Simulation summary

With HSE06, we obtain for C14H18N4 (Pc) a calculated band gap of 3.6 eV.